Simulation summary

PBEsol gives tetragonal FeGa₂ intermetallic [P4/mmm] (remark: not the ground state; doubtful) a volume per atom of 14.8 Å3/atom.